DFT results

## C54 titanium disilicide (Fddd), (001) biaxial strain, ε = +0.75%
PET-OMAD-S (machine-learned potential) results
strain energy E_s: 1.352 meV per atom
average in-plane stress (σ_xx + σ_yy)/2 (tensile > 0): 2.088 GPa

## rhombohedral ordered Hg0.5Zn0.5Te (R3m), (0001) biaxial strain, ε = +2.4%
GGA-PBEsol results
strain energy E_s: 8.623 meV per atom
average in-plane stress (σ_xx + σ_yy)/2 (tensile > 0): 1.843 GPa

## orthorhombic In2BSbAs2 (Imm2), (001) biaxial strain, ε = -0.75%
GGA-PBEsol results
strain energy E_s: 0.943 meV per atom
average in-plane stress (σ_xx + σ_yy)/2 (tensile > 0): -0.800 GPa

## HfCd2 (P63/mmc), +2% biaxial strain in the (0001) plane, other dimensions held
PET-MAD-S 1.6 (machine-learned potential) results
strain energy E_s: 12.15 meV per atom
average in-plane stress (σ_xx + σ_yy)/2 (tensile > 0): 4.513 GPa

## cubic LaPbAlTiO6 (F-43m), uniaxial [001] strain of +3%, laterally clamped
GGA-PBEsol results
strain energy E_s: 8.781 meV per atom
applied uniaxial stress (σ > 0 for tension): 8.248 GPa

## trigonal SnGe6C (P3m1), uniaxial strain ε = +1% along [0001]
PET-MAD-S 1.6 (machine-learned potential) results
strain energy E_s: 1.081 meV per atom
applied uniaxial stress (σ > 0 for tension): 1.576 GPa

## monoclinic Nb2W2Mo (C2/m), (001) biaxial strain, ε = -2%
PET-OMAD-S (machine-learned potential) results
strain energy E_s: 11.98 meV per atom
average in-plane stress (σ_xx + σ_yy)/2 (tensile > 0): -5.833 GPa

## tetragonal FePtNi6 (P4/mmm), (110) biaxial strain, ε = +0.5%
SevenNet-l3i5 (machine-learned potential) results
strain energy E_s: 0.646 meV per atom
average in-plane stress (σ_xx + σ_yy)/2 (tensile > 0): 1.806 GPa